Simulation summary

With ωB97M-V/SMD//B3LYP-D4 with no outer waters, we obtain for [Pb(C5H7O2)(OH)] dissolved in water (distorted trigonal pyramidal, singlet, ligand bound by 2 carbonyl O; ligand, in any protonation state: acetylacetonate) an intrinsic atomic orbital charge on Pb of 1.26 e, an intrinsic atomic orbital charge on the acetylacetonate ligand of -0.59 e, an intrinsic atomic orbital charge on the hydroxide ligand of -0.67 e and an intrinsic atomic orbital charge on the most positive H of 0.363 e.